Simulation summary

At the PBEsol level, V₂TiN in P4/nmm shows a lowest zone-center optical phonon frequency (negative if imaginary) of 118.8 1/cm, an e-ph resistivity at room temperature (I ∥ ab) of 29.25 μΩ-cm, an e-ph resistivity at room temperature (I ∥ c) of 48.90 μΩ-cm, an electron-phonon coupling constant λ of 0.466 and a 300 K electron mean free path of 3.576 nm.
At the r2SCAN level, ordered Ge₀.₅Si₃.₅C in R3m shows a lowest zone-center optical phonon frequency (negative if imaginary) of 85.86 1/cm.
At the HSE06 level, Ti₆N in P-31m ((0001)-plane biaxial strain: +0.5%) shows a lowest zone-center optical phonon frequency (negative if imaginary) of 178.0 1/cm.
At the HSE06 level, WHfSi₂C₄ in P3m1 shows a lowest zone-center optical phonon frequency (negative if imaginary) of 55.05 1/cm.
At the HSE06 level, TaWC₂ in Pmm2 shows a lowest zone-center optical phonon frequency (negative if imaginary) of 146.5 1/cm.
According to PBEsol, AlNb₂ in I4/mmm (fixed Nb₂In cell) has a lowest zone-center optical phonon frequency (negative if imaginary) of 161.9 1/cm.
According to PET-OMat-S (machine-learned potential), Ca2Ni4B4ON in Cmmm has a lowest zone-center optical phonon frequency (negative if imaginary) of 157.5 1/cm.
At the PBEsol level, PNSe in P3₂ shows a lowest zone-center optical phonon frequency (negative if imaginary) of 61.13 1/cm, a relative permittivity εr (electronic contribution, averaged over directions) of 7.559, a n_avg (long-wavelength limit, mean over directions) of 2.749 and an optical anisotropy Δn (ne − no) of -0.004.
In experiments on AgAlS2 (chalcopyrite, I-42d) at ambient pressure, the refractive index is 2.3. According to r2SCAN, silver aluminium sulfide in Pna2₁ (under an applied pressure of 6 GPa) has a lowest zone-center optical phonon frequency (negative if imaginary) of 29.61 1/cm, a relative permittivity εr (electronic contribution, averaged over directions) of 5.417 and a n_avg (long-wavelength limit, mean over directions) of 2.327.
At the PBEsol level, MnTa₃ in Cmmm shows a lowest zone-center optical phonon frequency (negative if imaginary) of 82.34 1/cm.
At the SevenNet-0+D3(BJ) (machine-learned potential) level, SiSSe in C2/m (biaxially strained by -4.5% in the (001) plane, cell otherwise fixed) shows a lowest zone-center optical phonon frequency (negative if imaginary) of 69.43 1/cm.
At the PBEsol level, LiZnPO4 in I-4 shows a lowest zone-center optical phonon frequency (negative if imaginary) of 166.2 1/cm, a relative permittivity εr (electronic contribution, averaged over directions) of 2.749, a n_avg (long-wavelength limit, mean over directions) of 1.658 and an optical anisotropy Δn (ne − no) of 0.021.
At the PBEsol level, WCr₃Sb₈ in P422 ((110)-plane biaxial strain: -2.4%) shows a lowest zone-center optical phonon frequency (negative if imaginary) of 53.42 1/cm.
According to HSE06, Ni2CuAl in I4/mmm (-0.5% biaxial strain in the (001) plane) has a lowest zone-center optical phonon frequency (negative if imaginary) of 196.7 1/cm.
According to r2SCAN, Ge₅C₃ in Cm ((001)-plane biaxial strain: -1%) has a lowest zone-center optical phonon frequency (negative if imaginary) of 84.89 1/cm.
According to PET-OMat-S (machine-learned potential), Nb₂Ta in Cmmm has a lowest zone-center optical phonon frequency (negative if imaginary) of 86.46 1/cm.
At the PBEsol level, Ti2GaN in R-3m (at 10 GPa) shows a lowest zone-center optical phonon frequency (negative if imaginary) of 147.8 1/cm.
According to PBEsol, TaNb3Mo4 in Pmmm has a lowest zone-center optical phonon frequency (negative if imaginary) of 92.58 1/cm, an electron-phonon coupling constant λ of 0.273 and a 300 K electron mean free path of 15.69 nm.
At the r2SCAN+D3(BJ) level, PbIn₂Br₆ in R3 shows a lowest zone-center optical phonon frequency (negative if imaginary) of 25.13 1/cm.
According to optPBE-vdW, IrSF in P3m1 (under an applied pressure of 2 GPa) has a lowest zone-center optical phonon frequency (negative if imaginary) of 223.4 1/cm.
According to r2SCAN, CdSnZn2Te4 in I-4 has a lowest zone-center optical phonon frequency (negative if imaginary) of 28.90 1/cm.
At the PET-MAD-S 1.6 (machine-learned potential) level, PtPdCd₂H₈ in C2/m shows a lowest zone-center optical phonon frequency (negative if imaginary) of 44.77 1/cm.
At the MACE-MPA-0+D3(BJ) (machine-learned potential) level, Cd3Hg2Se5 in I-4m2 (+2% uniaxial strain along [100]) shows a lowest zone-center optical phonon frequency (negative if imaginary) of 14.14 1/cm.
According to r2SCAN, Si₅C₃Ge₂ in I-4m2 ((001)-plane biaxial strain: -1.6%) has a lowest zone-center optical phonon frequency (negative if imaginary) of 84.82 1/cm.
According to r2SCAN, zinc silicon nitride in I-42d ((110)-plane biaxial strain: +1%) has a lowest zone-center optical phonon frequency (negative if imaginary) of 180.9 1/cm.
According to PET-OMat-S (machine-learned potential), Cu3Ni3Sn2 in Fmmm (+3% biaxial strain in the (100) plane) has a lowest zone-center optical phonon frequency (negative if imaginary) of 22.05 1/cm.
According to PET-OMAD-S (machine-learned potential), Sr₂SH₂ in P-3m1 has a lowest zone-center optical phonon frequency (negative if imaginary) of 98.21 1/cm.
According to GFN1-xTB (tight binding), white tin (tin) has a lowest zone-center optical phonon frequency (negative if imaginary) of -55.51 1/cm.
At the PBEsol level, chalcopyrite cadmium tin arsenide shows a lowest zone-center optical phonon frequency (negative if imaginary) of 40.04 1/cm.
According to PET-OMAD-S (machine-learned potential), magnesium phosphide in P-3m1 has a lowest zone-center optical phonon frequency (negative if imaginary) of 155.5 1/cm.
According to PBEsol, MnPd5 in Cmmm has a lowest zone-center optical phonon frequency (negative if imaginary) of 128.3 1/cm.
According to r2SCAN+rVV10, W2Se3Te in P3m1 (+3% biaxial strain in the (0001) plane) has a lowest zone-center optical phonon frequency (negative if imaginary) of 21.11 1/cm.